Within PBEsol, CoPt4 [I4/m] is found to have an E_form of -0.03 eV/atom.
ordered In₀.₂₅Al₀.₇₅As₀.₂₅Sb₀.₇₅ [R3m] was studied in LDA, where its conduction-band effective mass equals 0.14 m₀.
Within r2SCAN, PbGeSi3 [R3m] (remark: without LO-TO splitting) is found to have an ω_max(Γ) of 466 1/cm.
Ag2 Pb2 S3 [C2/m] was studied in PBEsol, where its arithmetic mean of the Voigt and Reuss shear moduli equals 15.73 GPa, its VRH-averaged elastic modulus E equals 41.29 GPa, its VRH Poisson's ratio equals 0.313, its longitudinal wave speed cL in a polycrystal equals 2.814 km s⁻¹ and its transverse elastic wave velocity in the polycrystal equals 1.468 km s⁻¹.
Within r2SCAN, Nb2V3Al [R-3m] (-2.4% biaxial strain in the (11-20) plane) is found to have a frequency of the lowest Γ-point optical mode (negative values denote imaginary frequencies) of 143.1 1/cm.
Within PET-OMat-S (machine-learned potential), Ag1 Au1 Zr2 [Pmm2] is found to have an E_form of -0.29 eV/atom.
Within vdW-DF-cx, Cr1 Nb6 [C2/m] (+1% uniaxial strain along [100]) is found to have an electronic density of states near the Fermi level (within about 0.2 eV) of 1.285 states/eV per atom, a strain-induced change in total energy of 0.559 meV per atom and a uniaxial tensile stress (negative in compression) of 1.055 GPa.
Within WC, Ca2MgPAs [Cmc21] (+2.4% biaxial strain in the (010) plane) is found to have a mean atomic volume of 25.0 Å³/atom.
Cl6 Pd1 Sr1 [R-3m] was studied in PBEsol+DMFT, where its largest local d moment surviving at long times in the paramagnet equals 0.026 μB and its max. d-shell μ_inst equals 1.065 μB.
Within HSE06, K2ZnSe2 [Ibam] is found to have a mean atomic volume of 29.9 Å³/atom.
PoTeSe4 [P2/m] was studied in LDA, where its E_form equals -0.02 eV/atom.
ordered Ga₀.₅Al₀.₅BN₂ [Cm] was studied in SevenNet-l3i5 (machine-learned potential), where its arithmetic mean of the Voigt and Reuss shear moduli equals 96.09 GPa, its VRH-averaged elastic modulus E equals 255.8 GPa, its VRH Poisson's ratio equals 0.331, its Vickers hardness HV from an empirical formula equals 14.51 GPa, its longitudinal wave speed cL in a polycrystal equals 9.413 km s⁻¹ and its transverse elastic wave velocity in the polycrystal equals 4.730 km s⁻¹.
Within HSE06, Mg4 Ni1 Rh1 [Cmmm] is found to have an elastic-constant Debye temperature TD of 417.3 K.
Within HSE06, KLiSnS2 [C2/m] (at 4 GPa) is found to have a frequency of the lowest Γ-point optical mode (negative values denote imaginary frequencies) of 27.45 1/cm.
Zr2TiS3H3Br3 [Cm] was studied in LDA, where its mixing energy relative to ZrSHBr and TiSHBr in the R3m structure equals 12.41 meV per atom and its harmonic mean of the directional hole effective masses equals 1.323 m₀.
Ga2 Mo1 Ta2 V1 [P-4m2] was studied in r2SCAN, where its electronic density of states near the Fermi level (within about 0.2 eV) equals 0.354 states/eV per atom.
Bi1 P3 S6 [P2₁/m] was studied in rVV10, where its conduction-band effective mass equals 0.40 m₀.
Within HSE06, CaC2-type strontium acetylide (-3% biaxial strain in the (001) plane) is found to have a strain component in the direction normal to (001) of 0.564 %.
Be1 Hg1 Mg1 S3 [Imm2] (-4.5% biaxial strain in the (001) plane) was studied in HSEsol+SOC, where its frequency of the lowest Γ-point optical mode (negative values denote imaginary frequencies) equals 32.83 1/cm.
Within PBEsol, ordered MgIn₁.₅Ga₀.₅O₄ [R-3m] is found to have a static k value of 10.2.
Within optB88-vdW, CuIrSnS4 [Imma] is found to have a conduction-band effective mass of 0.45 m₀.
Al4 Co1 Ru2 [R-3m] (+2% uniaxial strain along [11-20], other dimensions held) was studied in r2SCAN, where its electronic density of states near the Fermi level (within about 0.2 eV) equals 0.504 states/eV per atom, its strain-induced change in total energy equals 4.840 meV per atom and its uniaxial tensile stress (negative in compression) equals 5.369 GPa.
Within r2SCAN+SOC, Au1 Cu4 Zr1 [F-43m] (-1.6% biaxial strain in the (111) plane) is found to have a mean atomic volume of 13.5 Å³/atom.
Within PET-OMat-S+D3(BJ) (machine-learned potential), Ca1 Cu2 Ge1 Te4 [I-42m] (-1.6% biaxial strain in the (100) plane) is found to have a mean atomic volume of 29.1 Å³/atom.
ordered CaZnSi₀.₅Ge₀.₅ [C2/m] was studied in PET-OMat-S (machine-learned potential), where its mean atomic volume equals 21.5 Å³/atom.
Within PBEsol, ordered GaP₀.₂₅As₀.₅Sb₀.₂₅ [I-4] (-2% uniaxial strain along [110]) is found to have a strain-induced change in total energy of 3.274 meV per atom and a uniaxial tensile stress (negative in compression) of -2.273 GPa.
Within HSE06, ordered Mg₀.₅Hg₀.₅Se₀.₇₅S₀.₂₅ [Pm] is found to have a mean atomic volume of 26.9 Å³/atom.
Within PBEsol+D3(BJ), C3IN [P21/m] (on the lattice of C3BrN) (remark: doubtful: it relaxed to a cell whose proportions differ from the given one's by over 8%; without LO-TO splitting) is found to have an ω_max(Γ) of 2271 1/cm.
Al3 Pt1 Y2 [R-3m] was studied in PBEsol, where its theoretical bandgap energy equals 0.00 eV.
Li3 P1 S1 Se3 [Cm] was studied in HSE06, where its theoretical Eg^dir equals 3.119 eV.
Within PET-OMat-S (machine-learned potential), Mo2 Nb1 Ni3 Ru3 W3 [P-1] is found to have an E_form of -0.02 eV/atom.
Within SCAN+rVV10, Sc2S3 [R-3] (at 1 GPa) is found to have a mean atomic volume of 21.2 Å³/atom.